Formula	Case	Method	Remark	Increase in Gibbs energy at 25 °C across the pair of points setting the barrier in ωB97M-V [kJ/mol]
aqueous Ga-As scission with HF as the etching species (Ga(OH)2(H2O)-AsH2 cluster for GaAs)	with 1 additional explicit H₂O, etchant 1 mol/L, path beginning with the incoming ligand binding to the metal	B3LYP-D4/C-PCM	this method missed its lab check; the metal has fewer neighbors than in many solids, so may react far more easily than its film; the metal may hold too few waters; ωB97M-V's barriers on metals are below measured ones	69.4
the aqueous oxidation of the Si-H bond of Si(GeH3)3-H (a cluster model of SiGe) by H2O2 with HCl	3 further explicit waters, etchant at 1 mol/L, its parts already together, one-step oxidation	B3LYP-D4/C-PCM	this method missed its lab check	111.8
aqueous cleavage of the Si-As bond of SiH2(OH)-AsH2 (a cluster model of arsenic-doped silicon) by OH⁻ with N(CH3)4⁺	3 more waters included explicitly, 1 mol dm⁻³ etchant with its components already associated, proceeds associatively	B3LYP-D4/C-PCM	this method missed its lab check	70.9
aqueous cleavage of the Si-Sb bond of SiH2(OH)-SbH2 (a cluster model of antimony-doped silicon) by OH⁻ with N(CH3)4⁺	adduct-free direct pathway, 1 M etchant as a preformed complex, 3 added explicit waters	B3LYP-D4/C-PCM	this method missed its lab check	68.3
the aqueous cleavage of the Si-H bond of Si(OSiH3)2(SiH3)-H (a cluster model of silicon's native oxide) by HF2⁻	3 further explicit waters, etchant at 1 mol/L, associative path	B3LYP-D4/C-PCM	this method missed its lab check	77.7
F⁻-induced Al–O bond scission in the Al2O3 model cluster AlF2(H2O)-OAl(OH)2(H2O) in water	microsolvated by 3 extra waters, 1 mol/L etchant, metal binds the entering ligand first	B3LYP-D4/C-PCM	this method missed its lab check; the metal has fewer neighbors than in many solids, so may react far more easily than its film; the metal may hold too few waters; ωB97M-V's barriers on metals are below measured ones; forms with a further bridge, which can be much lower, were left out	29.0
aqueous oxidation of the Si-H bond of Si(OSiH3)2(SiH3)-H (a cluster model of silicon's native oxide) by peracetic acid with HF	3 extra explicit H2O, preassociated etchant at 1 mol/L, multistep oxidation	B3LYP-D4/C-PCM	this method missed its lab check	88.1
HF2⁻-induced splitting of the In–O bond in a water-solvated indium silicate cluster (In(OH)2(H2O)-OSi(OH)3)	microsolvated by 3 extra waters, 1 mol/L etchant, metal binds the entering ligand first	B3LYP-D4/C-PCM	this method missed its lab check; the metal has fewer neighbors than in many solids, so may react far more easily than its film; the metal may hold too few waters; ωB97M-V's barriers on metals are below measured ones; forms with a further bridge, which can be much lower, were left out	29.1
reaction of Si(OH)3-OH with OH⁻ in water that cleaves its Si-O bond	no further explicit solvent waters, etchant at 1 M, associative pathway	B3LYP-D4/C-PCM	this method missed its lab check; with so few waters the barrier may be far off	68.8
the aqueous cleavage of the Ge-H bond of Ge(GeH3)3-H (a cluster model of germanium) by water (helped by NH3)	3 further explicit waters, etchant at 1 mol/L, direct path with no adduct	B3LYP-D4/C-PCM	this method missed its lab check; ωB97M-V's barriers for Ge and SiGe are far above those from measured etch rates	144.3
reaction of the OH⁻ anion with In(OH)2(H2O)–PH2 (model compound for InP) that cleaves the In–P linkage in water	4 extra explicit H2O, [etchant] = 1 M, hydrolysis pathway	B3LYP-D4/C-PCM	this method missed its lab check; the metal has fewer neighbors than in many solids, so may react far more easily than its film; the metal may hold too few waters; ωB97M-V's barriers on metals are below measured ones	124.3
aqueous cleavage of the Si-O bond of Si(C(CH3)3)(OH)2-OSiH3 (a cluster model of a low-k film or a silane's monolayer) by water	3 additional explicit water molecules, pure water, associative mechanism	B3LYP-D4/C-PCM	this method missed its lab check	127.2
aqueous cleavage of the Si-O bond of Si(OH)3-OC(O)CH3 (a cluster model of deposited SiO2) by F⁻	3 additional explicit water molecules, 1 M etchant, associative mechanism	B3LYP-D4/C-PCM	this method missed its lab check	34.1
Ge–H bond of GeH2(GeH3)–H, a germanium cluster model, cleaved by water with H3PO4 assisting, in water	with 3 extra water molecules treated explicitly, 1 mol L⁻¹ etchant, direct pathway involving no adduct	B3LYP-D4/C-PCM	this method missed its lab check; ωB97M-V's barriers for Ge and SiGe are far above those from measured etch rates	145.4
Si–Si bond oxidation by H2O2 in the presence of NH3 in water (Si(SiH3)2F-SiH3 cluster model of Si)	3 extra explicit H2O, preassociated etchant at 1 mol/L, multistep oxidation	B3LYP-D4/C-PCM	this method missed its lab check	34.4
aqueous oxidation of the Ge-Ge bond of GeH3-GeH3 (a cluster model of germanium) by peracetic acid with HF	one-step oxidation by 1 molar preassociated etchant with 3 added explicit waters	B3LYP-D4/C-PCM	this method missed its lab check; B3LYP-D4 and ωB97M-V disagree, so the saddle may be misplaced; ωB97M-V's barriers for Ge and SiGe are far above those from measured etch rates	123.9